DFT results

* amorphous Al2O3/amorphous SiO2 heterostructure, O atom (bonded to 3 Al at 1.74 to 1.91 Å; 3.6 Å from the defect's centre; 1.5 Å into the amorphous Al2O3 from the interface) at an O vacancy with added 2 F (charge 0; 0.2 Å into the amorphous Al2O3 from the interface) in a stack: r2SCAN ΔSCF on HSE06 geometries (remark: atoms' shifts narrowly missed their lab check; one small model of the interface) oxygen 1s binding energy minus its average over the interior of the amorphous Al2O3 lacking the defect -0.48 eV
* Nb2O5 in the amorphous state, reaction Nb-O + CH3OH → Nb-OCH3 + H-O of one molecule with one Nb-O bond, in the reactant complex for cleavage of one typical Nb–O bond (length 2.05 Å, Nb–O–Nb angle 110°, Nb center bound to 7 O, departing O to 2 Nb): r2SCAN+rVV10 (remark: a learned potential made the glass; other bonds change too) net atomic charge on the attacked Nb (Bader) 2.84 e, Bader effective charge of the departing O atom -1.05 e, Bader charge of the oxygen from the molecule -1.18 e, QTAIM charge of the transferred H atom 0.65 e
* β-trisilicon tetranitride, C_Si-Al_Si pair, net spin moment: 1 μB for charge 0, 0 μB for charge -1, metastable defect configuration for charge 0: DD-r2SCAN generalized coordinate change ΔQ, charge states 0/-1 1.18 amu^½ Å, peak atomic displacement for the 0/-1 charge-state pair 0.12 Å
* native O atom near the interface of Si4O5N2 on Si(001), 0.5 Å into the amorphous Si4O5N2 from interface 2, total charge +1, reaction: H in a bond of the channel → H on the interface's O: HSE06 + transition-state theory with a kT/h prefactor (remark: one path at one site in one model; not checked against measurements) log10(k_f/s⁻¹) with zero-point energy correction at 125 °C -5.5, log10(k_f/s⁻¹) with zero-point energy correction at 400 °C 2.2, log10 k_r (s⁻¹, ZPE-corrected, T = 125 °C) 1.5, log10 k_r (s⁻¹, ZPE-corrected, T = 400 °C) 6.4
* β-gallium sesquioxide, S_O-In_Ga pair, charge +1, spin 1/2, on the O site with 3 Ga at a mean 1.91 Å and the Ga site with 6 O at a mean 2.00 Å, about C1 symmetry, nucleus: Ga with 5 O at 1.93 to 2.08 Å and 1 S at 2.34 Å, 2.34 Å from the atom with the most spin: DD-PBE0 on HSE06 geometries (remark: this charge is never the stable one; the isotropic part lacks core polarization) isotropic hf interaction constant a of ⁶⁹Ga -28.6 MHz, axial hyperfine coupling constant b of ⁶⁹Ga (with A∥ = a + 2b) 0.44 MHz
* the reaction Rh(CH2CHCHCH2)(Cp)* → Rh(CH2CHCCH2)(Cp)* + H* on Rh(111) precovered with 12.7 H per nm², 1.57 nm² cell: RPBE//rev-vdW-DF2 (remark: an adsorbate's ring lies on the surface, and has nearly left its metal; an adsorbed state may be short-lived; the barrier may be too high, as the path starts above the reactants' lowest state; the reactant is unbound in this method, so this means little) reaction barrier measured from the adsorbed reactant 1.69 eV
* GaN(0001) with a 3:4 F:top-layer Ga ratio, after substitution of 1.9 N nm⁻² by 3 F apiece, cell area 1.05 nm²: r2SCAN+rVV10 (remark: the polar slab has an unscreened field) mean Bader charge of added F bonded to 2 Ga -0.76 e, d(F-Ga), mean for added F bonded to 2 Ga 1.977 Å
* GaAlAs2 (P-4m2) with S on 6.25% of the As sites (1.4×10²¹ cm⁻³), ordered alloy, periodic array of neutral dopants, at the undoped r2SCAN lattice, no spin-orbit coupling: TASK on r2SCAN geometries (remark: the same calculation in HSE06 missed its lab check) computed band gap change of the undoped host at the same electron concentration in a jellium background -0.034 eV
* ZnO (space group P63mc) doped with 1.2×10²¹ cm⁻³ As (2.78% of the Zn sublattice), periodic array of neutral dopants, undoped r2SCAN lattice, site symmetry m, no SOC: HSE06 on r2SCAN geometries (remark: this method missed its lab check; another form is close in energy, and other methods may prefer it) optical effective mass for E ∥ c (pure host, rigid bands, equal electron count) 0.435 mₑ, free-carrier optical mass for light polarized perpendicular to c (rigid-band host, equal electron concentration) 0.453 mₑ
* amorphous gallium-zinc oxide (1:1 Ga:Zn), H atom (neighbours Zn at 1.65 Å (which has 3 O), Zn at 1.70 Å (3 O); nearest O at 2.54 and 2.60 Å) at an O vacancy with one H 2.8 Å away (charge -1; as H on metal; the missing O was bonded to 2 Ga and 1 Zn; the metals nearest to the vacant site are Ga at 1.5 Å, Zn at 1.9 Å, Ga at 2.1 Å, Zn at 3.3 Å and Ga at 3.4 Å): LAK on r2SCAN geometries (remark: such values missed their lab check, which had only other elements; a learned potential made the glass; metals trap two of the electrons) C_Q (e²qQ/h) of ²H 0.068 MHz, η_Q 0.30
* zinc-blende GaAs (F-43m), As on Ga's site next to interstitial H, charge 0, spin 1/2, about C3v symmetry, nucleus: Ga with 4 As at 2.45 Å, 6.08 Å from the atom with the most spin, mean of 3 alike: r2SCAN on HSE06 geometries (remark: this charge is never the stable one) Voronoi atomic spin population ρ 0.004 electrons
* wurtzite beryllium monoxide (P6_3mc), Re_Be: DD-RSH-CAM E_ZPL (hole capture, initial charge 0) 6.71 eV, reorganization energy for hole capture by the q = 0 defect 1.31 eV, average vibrational quantum for hole capture by a center of charge 0 104 meV, lower bound on the Huang–Rhys factor S for hole capture in charge state 0 12.6, classical energy barrier for hole capture by multiphonon emission at charge 0 5.55 eV, PL peak position for radiative hole capture by the 0 charge state 5.40 eV
* α-quartz SiO2 (P3221), Mg on Si's site next to interstitial Na, charge 0, spin 1/2, about C1 symmetry, nucleus: Si with 4 O at 1.60 to 1.64 Å, 1.64 Å from the atom with the most spin: r2SCAN on HSE06 geometries (remark: the isotropic part lacks core polarization) isotropic HFCC of ²⁹Si 20.4 MHz, ²⁹Si anisotropic HFCC A_aniso (A∥ = A_iso + 2A_aniso) -1.26 MHz
* non-crystalline SiO2 on the (-201) plane of beta-phase Ga2O3, Si atom (bonded to 4 O at 1.57 to 1.79 Å; 3.3 Å from the defect's centre; 3.6 Å into the amorphous SiO2 from the interface) at an O vacancy (charge +2; 1.3 Å into the amorphous SiO2 from the interface) in a stack: PBEsol ΔSCF on HSE06 geometries (remark: atoms' shifts narrowly missed their lab check; one small model of the interface; includes a wider rearrangement of the stack; atoms move off their sites; the frozen core made Si's shifts 12% too large in test molecules) silicon 2p binding energy minus its average over the interior of the amorphous SiO2 lacking the defect 1.26 eV, initial-state part of ΔE_B(Si 2p) w.r.t. the mean E_B of interior sites in amorphous SiO2 with the defect absent 1.30 eV, Si 2p CLS, screening part (ref. mean line inside defect-free a-SiO2) -0.04 eV
* SiO2 on (111) silicon, Si atom (bonded to 3 O at 1.62 to 1.64 Å and 1 Si at 2.45 Å; 1.3 Å from the defect's centre; 6.1 Å into the amorphous SiO2 from the other interface) at an O vacancy (charge 0; 5.6 Å into the amorphous SiO2 from the interface) in a stack: r2SCAN ΔSCF on HSE06 geometries (remark: atoms' shifts narrowly missed their lab check; one small model of the interface; the frozen core made Si's shifts 12% too large in test molecules) ΔBE (Si 2p, same atom, with defect minus without) -0.78 eV
* six-coordinated surface site of GaF3(01-12), reaction Ga(C2H5)3* → Ga vacancy + Ga(C2H5)3(g) at a top Ga atom (originally bonded to 6 F), cell area 2.01 nm²: rev-vdW-DF2//r2SCAN+rVV10 (remark: not checked against measurements; a state may be metastable) energy cost of releasing the etch product from the surface into the gas phase 2.72 eV